Calculated properties

When ZrAuSn intermetallic (space group Pnma) is calculated with WC, the density of states within about 0.4 eV of the Fermi energy is 0.478 states/eV per atom.